r2SCAN ΔSCF on r2SCAN+rVV10 geometries predicts that a surface Hf atom (bonded to 6 O, and to O of the adsorbate; 1.8 Å below the adsorbate-free surface's top heavy atom) beside intact adsorbed BuOH on surface-hydroxylated m-HfO2(-111) (2.3 OH_t and 2.3 OH_br per nm²) (coverage 0.76 × 10¹⁴ cm⁻²) (remark: its lab check passed, but had no case like this; its calibration, in a metal, may not carry over; less sure for a transition metal in a compound) has a Hf 4f7/2 core ionization energy (relative to the vacuum level of the surface with no adsorbate, calibrated using one experimental peak) of 21.47 eV.